Calculated properties

According to r2SCAN meta-GGA, the Ca-Ni-Zn compound CaNi6Zn6 (Immm) has an elastic constant (C11) of 214 GPa, an elastic constant (C12) of 82.3 GPa, an elastic constant (C13) of 91.0 GPa, an elastic constant (C22) of 250 GPa, an elastic constant (C23) of 68.6 GPa and an elastic constant (C33) of 230 GPa.
At the r2SCAN meta-GGA level, Ti3IrSe6 (titanium iridium selenide) (R-3) shows an elastic constant (C11) of 142 GPa, an elastic constant (C12) of 41.1 GPa, an elastic constant (C13) of 51.4 GPa, an elastic constant (C33) of 142 GPa, an elastic constant (C44) of 62.3 GPa and an elastic constant (C14) of -2.2 GPa.
At the r2SCAN meta-GGA level, the Ti-Ni-Pd-Zn compound TiNiPdZn (I-4m2) shows an elastic constant (C11) of 199 GPa, an elastic constant (C12) of 172 GPa, an elastic constant (C13) of 145 GPa, an elastic constant (C33) of 251 GPa, an elastic constant (C44) of 90.8 GPa and an elastic constant (C66) of 128 GPa.
At the r²SCAN+rVV10 level, Cs2ZrSe3 (Cmcm) shows an elastic constant (C44) of 13.5 GPa, an elastic constant (C55) of 6.1 GPa and an elastic constant (C66) of 4.8 GPa.
At the r2SCAN meta-GGA level, ZnCu2SiTe2S2 (C2) shows an elastic constant (C44) of 43.0 GPa, an elastic constant (C55) of 30.4 GPa, an elastic constant (C66) of 45.2 GPa, an elastic constant (C15) of -13.1 GPa, an elastic constant (C25) of 2.2 GPa and an elastic constant (C35) of 10.8 GPa.
According to r²SCAN+rVV10, CaZn(TeO3)2 (C2/c) has an elastic constant (C11) of 57.4 GPa, an elastic constant (C12) of 14.7 GPa, an elastic constant (C13) of 36.1 GPa, an elastic constant (C22) of 32.6 GPa, an elastic constant (C23) of 18.4 GPa and an elastic constant (C33) of 109 GPa.
At the r2SCAN meta-GGA level, the Ca-Zn-Ga compound Ca2ZnGa3 (Cm) shows an elastic constant (C44) of 49.8 GPa, an elastic constant (C55) of 36.9 GPa, an elastic constant (C66) of 48.3 GPa, an elastic constant (C15) of 0.7 GPa, an elastic constant (C25) of 6.3 GPa and an elastic constant (C35) of 1.7 GPa.
According to r2SCAN meta-GGA, the Ta-W-Mo compound TaW5Mo6 (Immm) has an elastic constant (C11) of 463 GPa, an elastic constant (C12) of 176 GPa, an elastic constant (C13) of 224 GPa, an elastic constant (C22) of 515 GPa, an elastic constant (C23) of 173 GPa and an elastic constant (C33) of 465 GPa.
At the r2SCAN meta-GGA level, TiMoB4 (Immm) shows an elastic constant (C44) of 222 GPa, an elastic constant (C55) of 227 GPa and an elastic constant (C66) of 266 GPa.
According to r2SCAN meta-GGA, the La-Mg-Ga compound La6Mg5Ga (Cmmm) has an elastic constant (C44) of 36.8 GPa, an elastic constant (C55) of 35.8 GPa and an elastic constant (C66) of 9.6 GPa.
At the r²SCAN+rVV10 level, C2H6KN4O4P (Fdd2) shows an elastic constant (C44) of 9.2 GPa, an elastic constant (C55) of 18.3 GPa and an elastic constant (C66) of 23.8 GPa.
At the r2SCAN meta-GGA level, Y2Sc2Si2O (I4/mmm) shows an elastic constant (C11) of 206 GPa, an elastic constant (C12) of 66.6 GPa, an elastic constant (C13) of 48.0 GPa, an elastic constant (C33) of 167 GPa, an elastic constant (C44) of 55.3 GPa and an elastic constant (C66) of 89.2 GPa.
According to r2SCAN meta-GGA, the Fe-Pd-Pt compound Fe4PdPt5 (P4/mmm) has an elastic constant (C11) of 381 GPa, an elastic constant (C12) of 101 GPa, an elastic constant (C13) of 172 GPa, an elastic constant (C33) of 308 GPa, an elastic constant (C44) of 96.7 GPa and an elastic constant (C66) of 44.8 GPa.
At the r²SCAN+rVV10 level, ZrOF2 (Pca2_1) (remark: elastically unstable) shows an elastic constant (C44) of -4.2 GPa, an elastic constant (C55) of 82.7 GPa and an elastic constant (C66) of -8.6 GPa.
At the r2SCAN meta-GGA level, Sc3Pd2Si3 (scandium palladium silicide) (Cmcm) shows an elastic constant (C44) of 84.0 GPa, an elastic constant (C55) of 68.0 GPa and an elastic constant (C66) of 71.4 GPa.
At the r2SCAN meta-GGA level, the Ca-La-Ru compound Ca3La2Ru2 (C2/m) shows an elastic constant (C11) of 40.1 GPa, an elastic constant (C12) of 23.2 GPa, an elastic constant (C13) of 15.8 GPa, an elastic constant (C22) of 71.9 GPa, an elastic constant (C23) of 21.7 GPa and an elastic constant (C33) of 53.7 GPa.
At the r²SCAN+rVV10 level, MgSO4·5H2O (P-1) shows an elastic constant (C24) of 1.4 GPa, an elastic constant (C25) of -4.4 GPa, an elastic constant (C26) of -6.5 GPa, an elastic constant (C34) of -5.0 GPa, an elastic constant (C35) of -4.6 GPa and an elastic constant (C36) of -1.4 GPa.
At the r2SCAN meta-GGA level, ZnAlAsS (R3m) shows an elastic constant (C11) of 135 GPa, an elastic constant (C12) of 46.6 GPa, an elastic constant (C13) of 39.1 GPa, an elastic constant (C33) of 149 GPa, an elastic constant (C44) of 35.3 GPa and an elastic constant (C14) of -13.0 GPa.
At the r2SCAN meta-GGA level, Y4ScIr5 (P4/mmm) shows an elastic constant (C11) of 202 GPa, an elastic constant (C12) of 95.3 GPa, an elastic constant (C13) of 130 GPa, an elastic constant (C33) of 204 GPa, an elastic constant (C44) of 62.2 GPa and an elastic constant (C66) of 57.9 GPa.
At the r2SCAN meta-GGA level, Th2B2C3 (Pnnm) shows an elastic constant (C11) of 296 GPa, an elastic constant (C12) of 116 GPa, an elastic constant (C13) of 109 GPa, an elastic constant (C22) of 384 GPa, an elastic constant (C23) of 60.2 GPa and an elastic constant (C33) of 254 GPa.
At the r2SCAN meta-GGA level, the Sr-Au-Al compound SrAu2Al5 (Immm) shows an elastic constant (C44) of 50.3 GPa, an elastic constant (C55) of 47.0 GPa and an elastic constant (C66) of 55.3 GPa.
According to r2SCAN meta-GGA, Sc5ZrAl4 (P4/mmm) has an elastic constant (C11) of 109 GPa, an elastic constant (C12) of 55.9 GPa, an elastic constant (C13) of 73.1 GPa, an elastic constant (C33) of 92.4 GPa, an elastic constant (C44) of 92.2 GPa and an elastic constant (C66) of 79.9 GPa.
According to r²SCAN+rVV10, GeS (P4/m) has an elastic constant (C11) of 24.4 GPa, an elastic constant (C12) of 2.8 GPa, an elastic constant (C13) of 11.1 GPa, an elastic constant (C33) of 91.8 GPa, an elastic constant (C44) of 5.3 GPa and an elastic constant (C66) of 5.0 GPa.
According to r2SCAN meta-GGA, CuAsP (P2_1/c) has an elastic constant (C44) of 70.2 GPa, an elastic constant (C55) of 61.3 GPa, an elastic constant (C66) of 51.7 GPa, an elastic constant (C15) of 6.8 GPa, an elastic constant (C25) of -6.4 GPa and an elastic constant (C35) of -13.6 GPa.